* dissociation of adsorbed CH$_{3}$CH$_{2}$OH into adsorbed CH$_{2}$CH$_{2}$OH and H on Ru(0001) at an EtCp precoverage of 1.9 nm⁻², 1.59 nm² cell: optB88-vdW//rev-vdW-DF2 (remark: the same calculation in rev-vdW-DF2 missed its lab check on clean surfaces' barriers) forward barrier E$_{a}$,fwd, referenced to the adsorbed reactant 0.99 eV, reverse activation energy relative to the separately adsorbed products 1.05 eV
* gaseous CrI2, name: chromium diiodide: ωB97M-V//ωB97X-D3(BJ) (remark: not checked against measurements; spin-contaminated) first vertical ionization energy 9.11 eV
* a-InGaZnO$_{4}$ at a low density of 5.24 g/cm³, O atom (neighbours Zn at 1.85 Å (which has 4 O), Zn at 1.96 Å (4 O), In at 2.04 Å (5 O)), defect-free, quenched sample 4, 1 eV broadening, energy scale calibrated to ZnO's measured peak: LAK with a full core hole on r2SCAN geometries (remark: not checked against measurements; a learned potential made the glass) X-ray absorption cross-section σ at O K-edge peak 1 of 2 0.94 Mb, absolute height of the 2nd of 2 peaks in the oxygen K-edge absorption spectrum 0.47 Mb
* Si3Ge (P-4m2) with As on 2.08% of the Ge sites (2.5×10²⁰ cm⁻³), ordered alloy, periodic array of neutral dopants, at the undoped r2SCAN lattice, no spin-orbit coupling: DFT-r2SCAN (remark: the same calculation in HSE06 missed its lab check) computed band-gap change ΔE$_{g}$ for jellium electron doping of the pure host to the same carrier concentration 0.000 eV
* N on O's site in amorphous In-Ga oxide (In:Ga = 1:1), at an O site originally bonded to Ga at 1.90 Å, Ga at 1.92 Å, In at 2.24 Å: HSE06 (relaxed in HSE06) (remark: a learned potential made the glass; not checked against measurements, and a related check on crystals missed; one site in one model; may include the glass's own relaxation; includes a lasting rearrangement of the glass) (0/1+) donor level below the conduction band 0.56 eV, (1−/1+) transition level above the valence band 1.90 eV, (0/1+) donor level above the valence band 2.10 eV
* cyclo[C(CH2CH3)(SiCl3)CHCHCHCH] adsorbed on Ni/Si-terminated NiSi(010) (axes b < a < c): detailed balance with unit sticking on rev-vdW-DF2 (remark: this method missed its lab check on binding energies) log10 k$_{des}$(200 °C) in s⁻¹ -2.3, log10 k$_{des}$(300 °C) in s⁻¹ 1.6, log10 k$_{des}$(400 °C) in s⁻¹ 4.3
* amorphous Ta$_{2}$O$_{5}$ with 4.7×10¹⁴ OH/cm², MoCl5 adsorbed on a full inhibitor layer of aniline (bound by aniline + OH* → C6H6N* + H2O; 3.9 per nm²), less one molecule per cell,, 1.27 nm² cell: transition-state theory on HSE06-D3(BJ)//r2SCAN+rVV10 (remark: not checked against measurements; one patch of a glass that a learned potential made; the adsorbed precursor is ionized, so this holds only at about one per cell; the slab has a lower form; with estimated vibrations) activation energy for molecular desorption from the Arrhenius equation at 400 °C 1.15 eV, log10 of the rate constant for non-dissociative desorption in s⁻¹ at 250 °C 5.4, log10 of the rate constant for non-dissociative desorption in s⁻¹ at 400 °C 7.9, log10 of the rate constant for non-dissociative desorption in s⁻¹ at 550 °C 9.5
* gaseous MoCl4(PMe3)2, name: tetrachlorobis(trimethylphosphine)molybdenum: PBE0-D3(BJ)//ωB97X-D3(BJ) (remark: the singlet is spin-contaminated, so the true gap is probably about twice this) electronic energy difference (singlet minus triplet) 0.41 eV
* bare Si(100), with buckled dimers (p(2×2)), reacted ZrCl4 (split into Cl2Zr (on Si) and 2 × Cl (on Si)), coverage 0.85 per nm²: r2SCAN on r2SCAN+rVV10 geometries (remark: other products may be lower) adsorbate-induced vacuum level shift relative to the adsorbate-free surface 0.29 eV
* free-standing (110) slab of polar orthorhombic (Pca21) ZrO$_{2}$ with 8 cation layers, polar axis c, with 4 H2O taken up on each face per 37 Å² cell: r2SCAN+rVV10 (remark: not checked against measurements) layer-averaged cation Bader charge (cation layer 1 from the surface, mean of top and bottom) 2.70 e, layer-averaged cation Bader charge (cation layer 2 from the surface, mean of top and bottom) 2.68 e, layer-averaged cation Bader charge (cation layer 3 from the surface, mean of top and bottom) 2.68 e, layer-averaged cation Bader charge (cation layer 4 from the surface, mean of top and bottom) 2.68 e
* amorphous multicomponent oxide with In, Ga and Zn cations in a mole ratio of 1:1:4, metal atom (of those within 4 Å) whose 1s level changes most at an O vacancy (charge +2): HSE06 ΔSCF on r2SCAN geometries (remark: not checked against measurements; a learned potential made the glass; without the cell's charged background, about 0.2 eV higher per unit of positive charge; some sites include a lasting rearrangement of the glass) avg. ΔBE(Zn 2p) (7 sites bonded to 3 O, vs. mean Zn BE of the defect-free film) 0.94 eV, avg. ΔBE(Zn 2p) (4 sites bonded to 4 O, vs. mean Zn BE of the defect-free film) 0.41 eV
* reaction AlH2(acac)* → AlH(acac)* + H* on Ni(111), acac: acetylacetonate: rev-vdW-DF2 r(Al···H) of the scissile bond in the transition structure 2.17 Å, imaginary frequency of the transition state (magnitude, rigid slab) 161 cm⁻¹, total net Bader charge of the adsorbed species in the TS geometry 0.21 e, zero-point energy contribution to the forward activation barrier -0.02 eV
* zircon-type hafnium(IV) silicate, Ru$_{Hf}$ defect: r2SCAN with HSE06 band edges (remark: less sure for a partly filled d or f shell; the host's gap may be too narrow) (2−/1−) double acceptor level above the valence band 4.91 eV, (2−/1−) double acceptor level below the conduction band 2.33 eV
* 4H-SiC (P63mc), B on C's site next to interstitial F, 4H polytype, charge +1, spin 1/2, on the quasi-cubic site of C, about Cs symmetry, nucleus: B with 1 F at 1.43 Å and 3 Si at 1.92 to 2.08 Å, part of the defect and with the most spin: DD-PBE0 on HSE06 geometries isotropic hyperfine parameter a for ¹¹B 13.9 MHz, ¹¹B anisotropic hyperfine constant b (A∥ = a + 2b) 28.2 MHz, nuclear quadrupole coupling constant of ¹¹B -3.51 MHz, net spin within the atom's Voronoi cell 0.358 electrons
* reactant-side complex in the vapor-phase MoOF$_{4}$ + Si(OH)(OSiH$_{3}$)$_{3}$ reaction producing Mo(OSi(OSiH$_{3}$)$_{3}$)(OH)F$_{4}$, singlet; second reactant: a molecular model of a lone silanol; surface modeled: silica: PBE0-D3(BJ)//ωB97X-D3(BJ) (remark: not checked against measurements) 298 K enthalpy referenced to the isolated reactants -27.2 kJ mol⁻¹
* magnesium monoxide, P$_{i}$ defect, in the growth that favours it most, with chemical potentials relative to the elements of 0 eV for P: r2SCAN with HSE06 band edges (remark: a lower state may be missing; an unsure finite-size correction; not checked against measurements) formation energy at the VBM for charge state +5 -3.24 eV, formation energy at the VBM for charge state +4 -1.23 eV, formation energy at the VBM for charge state +3 -0.81 eV, E$_{form}$ (E$_{F}$ at midgap) 9.00 eV